Simulation summary

When the surface reaction SiCl4_ads → SiCl3_ads + Cl_ads on CoSi2(110), Co/Si termination is calculated with RPBE//rev-vdW-DF2 (remark: the saddle is mainly another motion than the bond's breaking; the reactant is unbound in this method, so this means little), the E_a from the adsorbed reactant is 0.81 eV.

We ran HSE06-D3(BJ)//r2SCAN+rVV10 on the reaction Ge (second layer) + Si (top layer) → Ge (top layer) + Si (second layer) (direct exchange between the top two layers; the two bonded atoms swap places directly, with no adatom or vacancy to help) on chlorine-covered silicon (001)-2×1 surface with its in-plane lattice parameter changed by −3.0% (surface cell area 2.22 nm²) (remark: not checked against measurements; a structure isn't fully relaxed) and found that its barrier height is 3.41 eV, its reverse reaction barrier is 3.08 eV and its overall energy barrier (largest rise from any state to a later one) is 3.46 eV.